Computed values

Formula	Space group	Case	Functional	Result	experiment
MnZn	Pm-3m	+1% biaxial strain in the (110) plane	WC	DOS near E_F (about ±0.2 eV) 0.504 states/eV per atom; average electron speed at the Fermi level 2.910 10⁵ m/s; spin polarization near E_F -31.53 %; largest atomic spin magnetic moment 2.912 μB; strain energy 1.825 meV/atom; average in-plane stress (tensile positive) 2.633 GPa	unstrained Mn0.50Zn0.50 (alloy, β1, CsCl type, Pm-3m): ordered moment = 3.4 μB (for Mn, canted, total Mn moment, neutron diffraction)
Ge2 Mo1 Si2 W1	No. 38	-	PBE	DOS near E_F (about ±0.2 eV) 0.153 states/eV per atom	-